At the r²SCAN+rVV10 with HSE06 band edges level, BaSnO₃ (100) (Pm3̄m) covered by SrHCl (001) (P4/nmm) shows a valence-band offset (SrHCl minus BaSnO₃) of -0.182 eV and a conduction-band offset (SrHCl minus BaSnO₃) of 2.27 eV.
According to r²SCAN+rVV10 with HSE06 band edges, P3221 SiO2(10-10) on R-3c Al2O3(01-12) has a valence-band offset (SiO₂ minus Al₂O₃) of -0.281 eV and a conduction-band offset (SiO₂ minus Al₂O₃) of -0.613 eV.
At the r²SCAN+rVV10 with HSE06 band edges level, P42/ncm AuBr(001) on Fm-3m NaF(100), fit 2 shows a valence-band offset (AuBr minus NaF) of 2.86 eV and a conduction-band offset (AuBr minus NaF) of -3.47 eV.
At the r²SCAN+rVV10 with HSE06 band edges level, P42/mnm MgF2(100) on I4/m Ga2Te5(100) shows a valence-band offset (MgF₂ minus Ga₂Te₅) of -5.06 eV and a conduction-band offset (MgF₂ minus Ga₂Te₅) of 3.08 eV.